Simulation summary

Compound	Symmetry	Case	Method	Remark	log₁₀ solubility of S (S/host atomic ratio) at 100 °C	log₁₀ solubility of S (S/host atomic ratio) at 400 °C	log₁₀ solubility of S (S/host atomic ratio) at 800 °C
Ru2Al3	No. 139	S_i, in 1 bar H2S + 1 bar H2, provided no compound precipitates	r²SCAN+rVV10 on rescaled r²SCAN geometries	not checked against measurements	-34.5	-20.6	-14.1